Sn2CGe (P-4m2)
functional: DFT-PBEsol
Debye temperature (elastic): 293.5 K

Cu2 Mn1 Se1 Sn1 Te3 (Cm)
functional: HSEsol
largest local spin magnetic moment μ_spin: 4.507 μ_B

ordered Sn0.1Ge0.3Si0.6 (I-4m2)
functional: LAK
electron effective mass m*: 0.29 m0

Ir1 Mo1 Pt1 W1 (Pmmm)
functional: DFT-PBEsol
volume per atom: 14.8 A^3/atom